compound, space group, functional, result
Mg2STe, No. 26, PET-OMat-S (machine-learned potential), incompressibility 43 GPa
FePtPdCo, No. 119, LDA, N(E) within ~0.2 eV of EF 0.830 states/eV per atom; mean Fermi velocity ⟨vF⟩ 3.208 10⁵ m/s; spin polarisation near the Fermi level -56.10 %; highest spin moment of any atom 2.946 Bohr magnetons